Calculated properties

crystal	symmetry	case	functional	remark	result
BN	P6<sub>3</sub>/mmc	layered hexagonal form, shear on (10-10) in [-12-10], remaining stress components zero	optB88-vdW	not checked against measurements; in r2SCAN+rVV10 an instability sets in before the peak	critical engineering shear strain at the stress peak 38.5 %
amorphous InGaZnO_x (In/Ga/Zn molar ratio 2/3/1)	-	O atom (bonded to 3 Ga at 1.82 to 1.96 Å), quenched structure 5, no defects	r2SCAN	such values missed their lab check; a learned potential made the glass	¹⁷O quadrupolar coupling constant C_Q 4.28 MHz; asymmetry parameter of the nuclear quadrupole interaction 0.71
reaction CoCp(CO)2* → Co(CO)2* + (Cp)* on Co/Si-terminated CoSi(100) precovered with 1.9 (Cp) per nm²	-	periodic surface cell of 1.56 square nanometres	r2SCAN+rVV10//rev-vdW-DF2	the same calculation in rev-vdW-DF2 missed its lab check on clean surfaces' barriers; the barrier may be far too high, as the path may not begin at the reactant's lowest pose; the energy of spin polarization is rev-vdW-DF2's; the slab's lower magnetic state isn't used	transition-state energy referenced to the vapor-phase reactant -1.41 eV
amorphous InGaZnO_x (In/Ga/Zn molar ratio 1/3/2)	-	Ga atom (neighbours O at 1.81, 1.83, 1.91 and 1.95 Å; nearest metal Zn at 2.96 Å; 3.86 Å from the defect) at interstitial H (charge +1; as a hydroxyl; nearest metals Ga at 2.3 Å, Ga at 2.4 Å, Zn at 2.5 Å, Zn at 2.9 Å and Ga at 3.1 Å)	LAK on r2SCAN geometries	such values missed their lab check; a learned potential made the glass; includes a lasting rearrangement of the glass; the sign means little, as η is near 1	C_Q(⁷¹Ga) -21.0 MHz; asymmetry parameter of the nuclear quadrupole interaction 0.95
breaking of the Si–H bond in Si(OH)<sub>3</sub>-H by HF plus H<sub>3</sub>O⁺ in water	-	associative mechanism, 3 additional explicit waters, preformed etchant complex at 1 mol/L	DLPNO-CCSD(T)/CBS//B3LYP-D4 plus ωB97M-V/SMD solvation	this method missed its lab check	free energy of the pre-reaction complex with respect to the isolated reactants at 25 °C 26.8 kJ/mol; relative Gibbs energy of TS1 (Si-F bond forming and H transfer, 25 °C, separated reactants taken as zero) 67.5 kJ/mol; ΔG(INT) vs. separated reactants (adduct, 25 °C) 52.2 kJ/mol; ΔG<sub>TS2</sub> (Si-H breaking + H transfer, T = 25 °C, relative to the free reactants) 77.3 kJ/mol; free energy of the product complex with respect to the isolated reactants at 25 °C -92.5 kJ/mol
otherwise uncovered Si<sub>0.5</sub>Ge<sub>0.5</sub>(001)-2×1, commensurate with the silicon lattice at −2.0% strain	-	reaction OH* → O* + H* (decomposition of an adsorbed fragment; the group's H moves to a surface Si atom that is two bonds from its site, and its O atom bonds to a surface Ge atom that is bonded to its site) at the two atoms of one dimer (Si-OH and Si-H), 2.36 nm² simulation cell	r2SCAN+rVV10	one random arrangement of the alloy	interatomic distance of the newly created H-Si bond in the reaction product 1.50 Å; interatomic distance of the newly created O-Ge bond in the reaction product 1.89 Å
a-In-Zn-O (cation ratio In:Zn = 5:1)	-	In atom (bonded to 6 O; 3.96 Å from the defect) at an O vacancy holding one H (charge -1; as H on metal; the missing O was bonded to 3 In; nearest metals In at 1.7 Å, In at 2.0 Å, In at 2.3 Å, In at 2.9 Å and Zn at 3.4 Å)	LAK on r2SCAN geometries	such values missed their lab check, which had only other elements; a learned potential made the glass; the structure isn't a minimum in HSE06; it may ionize in a larger cell; metals trap two of the electrons, and in HSE06 such forms are almost never as stable as charge +1	¹¹⁵In nuclear quadrupole coupling constant (C_Q) -227 MHz
In–As bond-breaking reaction of the InAs model cluster In(OH)<sub>2</sub>(H<sub>2</sub>O)-AsH<sub>2</sub> with AcOH in water	-	explicit solvation by 3 further H2O, 1 mol dm⁻³ etchant, mechanism in which the metal first coordinates the new ligand	ωB97M-V/SMD//B3LYP-D4	this method missed its lab check; the metal has fewer neighbors than in many solids, so may react far more easily than its film; the metal may hold too few waters; ωB97M-V's barriers on metals are below measured ones	log10(k<sub>Eyring</sub>/s⁻¹) per bond at 25 °C with 1 mol/L etchant -5.5
amorphous InGaZnO_x (In/Ga/Zn molar ratio 2/1/1)	-	O atom (bonded to 2 In, 1 Ga and 1 Zn; to 1 In, 1 Ga and 1 Zn without the defect; 2.54 Å from the defect) at an O vacancy with one H 3.7 Å away (charge -1; as H on metal; the missing O was bonded to 1 In, 1 Ga and 1 Zn; the metals nearest to the vacant site are In at 2.2 Å, In at 2.6 Å, Ga at 3.3 Å, Zn at 3.6 Å and Ga at 3.8 Å)	HSE06 on r2SCAN geometries	such values missed their lab check; a learned potential made the glass; it may ionize in a larger cell; metals trap two of the electrons, and in HSE06 such forms are almost never as stable as charge +1; includes a lasting rearrangement of the glass	¹⁷O quadrupolar coupling constant C_Q -3.52 MHz
Al2SbAs	P-4m2	B on As's site, an ordered alloy	HSE06	a further charge may be stable	maximum stable charge state, q<sub>max</sub> 0.00 e; lowest thermodynamically stable charge state -2 e
CH<sub>3</sub>CH(CH<sub>3</sub>)CH<sub>3</sub>* dissociation to CH<sub>3</sub>C(CH<sub>3</sub>)CH<sub>3</sub>* + H* on the RuAl(110) surface exposing both Al and Ru	-	-	harmonic transition-state theory on optB88-vdW//rev-vdW-DF2	the same calculation in rev-vdW-DF2 missed its lab check on barriers	log10(k<sub>f</sub>/s⁻¹) at 200 °C 3.3; log10(k<sub>f</sub>/s⁻¹) at 300 °C 4.9; log10(k<sub>f</sub>/s⁻¹) at 400 °C 6.0; log₁₀(k_−1/s⁻¹), reverse step, per site with θ = 1 for each reacting adsorbate, T = 300 °C 8.2; log10 of the reactive sticking probability at 300 °C -5.1
heavily oxygen-doped 3C-SiC (F-43m, doping concentration 1.5×10²¹ cm⁻³, 3.12% C-site substitution)	-	periodic doping, neutral charge state, lattice vectors held at pristine r2SCAN values, 3m symmetry at the dopant, SOC off	TASK on r2SCAN geometries	not checked against measurements; another form is close in energy, and other methods may prefer it	Fermi energy referenced to the CBM (RBA, dopant-free host, same electron density) 1.031 eV; DOS(E<sub>F</sub>) of the pristine host under equivalent rigid-band electron doping 5.2e+21 per eV per cm³
oxidative addition Ru(CH<sub>2</sub>CHCHCH<sub>2</sub>)(CO)<sub>2</sub>(g) + SiH<sub>2</sub>Cl<sub>2</sub>(g) → Ru(CH<sub>2</sub>CHCHCH<sub>2</sub>)(SiH<sub>2</sub>Cl)Cl(CO)<sub>2</sub>(g)	-	-	ωB97X-D3(BJ)	-	q<sub>Hirshfeld</sub>(Ru) in the product 0.26 e
an extra Y atom in organosilicate glass (SiCOH) with one methyl group to each Si	-	Fermi level at mid-gap	DD-PBE0 on r2SCAN geometries	not checked against measurements; the glass is a bond-switching model; a higher charge may be more stable	energetically favored charge state 1 e
OsAl	Pm-3m	Hf atom occupying an Os lattice site	RPBE on r2SCAN geometries	not checked against measurements	dissolution energy of Hf with elemental bulk Hf and Os as reference states 0.09 eV
(101) surface of α-cristobalite SiO<sub>2</sub> with 4.9 Q³ silanols per nm²	-	reaction O-H* + SnMe(NMe2)3 → O-SnMe(NMe2)2* + HNMe2 (first ligand exchange), computational cell spanning 1.63 nm^2	rev-vdW-DF2//r2SCAN+rVV10	not checked against measurements	reactant adsorption energy (negative if bound) -1.33 eV; reaction energy with reactants and products at infinite separation -1.34 eV; overall reaction energy at the most favourable site found (isolated reactants → isolated products) -1.39 eV; ΔE<sub>rxn</sub> from separated reactants to products still adsorbed on the surface -1.86 eV; ΔE<sub>des</sub> (gaseous product) 0.52 eV